{"compound": "PdNi5", "space_group": "P-3m1, #164", "system": "(11-20) facet, t_film = 7.6 Å", "method": "r²SCAN", "density of states within about 0.2 eV of the Fermi level [states/eV per atom]": 1.026, "spin polarisation near the Fermi level [%]": -70.05, "largest spin moment on one atom [μB]": 0.967}
{"compound": "PdAu2", "space_group": "R-3m", "system": "(10-11) surface, 3.7 Å film", "method": "PBEsol", "density of states within about 0.2 eV of the Fermi level [states/eV per atom]": 0.709}
{"compound": "Mg8La", "space_group": "I4/mmm, #139", "system": "(110) facet, t_film = 13.6 Å", "method": "LDA", "density of states within about 0.2 eV of the Fermi level [states/eV per atom]": 0.636}
{"compound": "Ni3AgAl4", "space_group": "P4/mmm, #123", "system": "(110) facet, t_film = 10.2 Å", "method": "HSE06", "density of states within about 0.2 eV of the Fermi level [states/eV per atom]": 0.257}